DFT results

Sn3GeSi4C8 (R3m) by PBEsol+D3 (remark: doubtful: it includes the strain energy of another functional's geometry) → mixing energy relative to SnSiC2 and GeSiC2 in the R3m structure 14.68 meV/atom